Simulation summary

| Crystal | Space group | System | Theory | Result |
|---|---|---|---|---|
| Al2 As1 O8 Sb1 | P2 | - | r²SCAN+rVV10 | compression modulus 238 GPa |
| Th5Be4Ga2Si5 | P-6m2 | (0001) surface | r2SCAN meta-GGA | vacuum work function 4.6 eV |